- tetragonal AlGaLa<sub>6</sub>Zn<sub>4</sub> (space group I4/mmm): OFR2 (remark: doubtful: it includes the strain energy of another functional's geometry) E<sub>form</sub> -0.36 eV/atom